First-principles data

formula  symmetry  case  theory  remark  result
ZnSnAsP  I212121  Sn-on-Zn antisite defect  r2SCAN with HSE06 band edges  further charges may be stable  unpaired electrons (charge +2) 0.00; unpaired electrons (charge +1) 1
AgMg2InSe4  I-42m  (1 1 0) facet, AgInSe2 termination above Mg2Se2, from the bulk band edges  r2SCAN+rVV10  -  electron affinity 4.48 eV
yttrium orthovanadate  Cmcm  Mg-on-Y substitution, in the growth limit that most favours this defect  r2SCAN with HSE06 band edges  -  formation energy with Fermi level at valence band top (charge +1) 1.30 eV; formation energy with Fermi level at valence band top (charge 0) 2.28 eV; formation energy with Fermi level at valence band top (charge -1) 3.37 eV
HgGaSbTe  R3m  (0001) facet, half a plane of Hg termination above Sb  r2SCAN+rVV10  -  work function 4.58 eV